* gas-phase dissociative ionization e⁻ + AsH(tBu) → AsH⁺ + tBu + 2 e⁻: r²SCAN-D4//ωB97X-D3(BJ) (remark: not checked against measurements) 0 K thermochemical limit for the reaction 11.82 eV
* gas-phase ion-pair formation e⁻ + SnMe(OMe)2 → Sn(OMe)2⁺ (rearranged) + CH3⁻ + e⁻: PBE0-D3(BJ)//ωB97X-D3(BJ) (remark: not checked against measurements) 0 K thermochemical limit for the reaction 9.14 eV
* the gas-phase ion-pair formation e⁻ + CH2I → CH2⁺ + I⁻ + e⁻: B2GP-PLYP-D3(BJ)//ωB97X-D3(BJ) (remark: not checked against measurements) 0 K thermochemical limit for the reaction 10.07 eV
* gas-phase EI fragmentation pathway GaO(OH) + e⁻ → [GaO]⁺ + OH + 2e⁻: B2GP-PLYP-D3(BJ)//ωB97X-D3(BJ) (remark: not checked against measurements) 0 K thermochemical limit for the reaction 13.81 eV
* gas-phase ion-pair formation e⁻ + MeCpH → MeCp⁺ + H⁻ + e⁻, parent molecule: 1-methylcyclopentadiene: ωB97M-V//ωB97X-D3(BJ) (remark: not checked against measurements; a ground state's spin is unsure) 0 K thermochemical limit for the reaction 10.62 eV
* the gas-phase dissociative ionization e⁻ + AlMe(NHMe) → AlMe⁺ + NHMe + 2 e⁻: B2GP-PLYP-D3(BJ)//ωB97X-D3(BJ) (remark: not checked against measurements) 0 K thermochemical limit for the reaction 10.38 eV
* gas-phase dissociative ionization e⁻ + V(NEtMe) → V⁺ + NEtMe + 2 e⁻: CCSD(T)//ωB97X-D3(BJ) (remark: not checked against measurements) 0 K thermochemical limit for the reaction 9.84 eV
* the gas-phase dissociative ionization e⁻ + TiOBr2 → TiOBr + Br⁺ + 2 e⁻: ωB97M-V//ωB97X-D3(BJ) (remark: not checked against measurements; unsure, as CCSD(T) disagrees) 0 K thermochemical limit for the reaction 15.31 eV
* the gas-phase dissociative ionization e⁻ + MoCl5(AsH3) → MoCl5 + AsH3⁺ + 2 e⁻: ωB97M-V//ωB97X-D3(BJ) (remark: not checked against measurements) 0 K thermochemical limit for the reaction 10.13 eV
* the gas-phase dissociative electron attachment e⁻ + RuCpMe → RuCp⁻ + CH3: CCSD(T)//ωB97X-D3(BJ) (remark: not checked against measurements; some of this molecule's thresholds have a large triples correction; a ground state's spin is unsure) 0 K thermochemical limit for the reaction 2.52 eV
* gas-phase ion-pair formation e⁻ + ScCl2(OiPr) → ScCl(OiPr)⁺ + Cl⁻ + e⁻: PBE0-D3(BJ)//ωB97X-D3(BJ) (remark: not checked against measurements) 0 K thermochemical limit for the reaction 7.88 eV
* gas-phase EI fragmentation pathway WF(OH) + e⁻ → [WF]⁺ + OH + 2e⁻: PBE0-D3(BJ)//ωB97X-D3(BJ) (remark: not checked against measurements; a ground state's spin is unsure) 0 K thermochemical limit for the reaction 13.14 eV
* gas-phase ion-pair dissociation e⁻ + W(O)H2 → W(O)H⁺ + H⁻ + e⁻: r²SCAN-D4//ωB97X-D3(BJ) (remark: not checked against measurements) 0 K thermochemical limit for the reaction 10.53 eV
* appearance of Br⁺ from gaseous CBr2I2 under electron impact (co-products: CBrI2 + 2 e⁻): ωB97M-V//ωB97X-D3(BJ) 0 K thermochemical limit for the reaction 13.88 eV
* gas-phase dissociative ionization e⁻ + SnH(OMe) → Sn(OMe)⁺ + H + 2 e⁻: B2GP-PLYP-D3(BJ)//ωB97X-D3(BJ) (remark: not checked against measurements) 0 K thermochemical limit for the reaction 8.92 eV
* reaction NbF3(g) + e⁻ → NbF2(g) + F⁻(g): ωB97M-V//ωB97X-D3(BJ) (remark: not checked against measurements; a ground state's spin is unsure) 0 K thermochemical limit for the reaction 2.39 eV
* gas-phase reaction e + AlH2(NH3) → NH3⁺ + AlH2 + 2e: PBE0-D3(BJ)//ωB97X-D3(BJ) (remark: not checked against measurements) 0 K thermochemical limit for the reaction 11.03 eV
* gas-phase EI fragmentation pathway SiH3(NSi2H6) + e⁻ → [SiH3]⁺ + NSi2H6 + 2e⁻: CCSD(T)//ωB97X-D3(BJ) (remark: not checked against measurements) 0 K thermochemical limit for the reaction 12.79 eV
* gas-phase dissociative ionization e⁻ + Ge(CH2tBu)Cl3 → GeCl3⁺ + CH2tBu + 2 e⁻: PBE0-D3(BJ)//ωB97X-D3(BJ) (remark: not checked against measurements) 0 K thermochemical limit for the reaction 11.69 eV
* gas-phase dissociative ionization e⁻ + SiMe2(NH2)2 → SiMe2(NH2)⁺ + NH2 + 2 e⁻: r²SCAN-D4//ωB97X-D3(BJ) (remark: not checked against measurements) 0 K thermochemical limit for the reaction 10.15 eV
* dissociative electron attachment to gas-phase InH producing In⁻ and H: r²SCAN-D4//ωB97X-D3(BJ) (remark: not checked against measurements; an atom's spin-orbit lowering may be too small) 0 K thermochemical limit for the reaction 1.97 eV
* the gas-phase dissociative electron attachment e⁻ + GeMe3(NHtBu) → GeMe2(NHtBu)⁻ + CH3: ωB97M-V//ωB97X-D3(BJ) (remark: not checked against measurements) 0 K thermochemical limit for the reaction 1.97 eV
* reaction AsBr3(g) + e⁻ → AsBr2⁺(g) + Br(g) + 2e⁻: PBE0-D3(BJ)//ωB97X-D3(BJ) (remark: not checked against measurements) 0 K thermochemical limit for the reaction 10.98 eV
* gas-phase ion-pair formation e⁻ + SiH2(SMe2) → SiH(SMe2)⁺ + H⁻ + e⁻: r²SCAN-D4//ωB97X-D3(BJ) (remark: not checked against measurements) 0 K thermochemical limit for the reaction 8.91 eV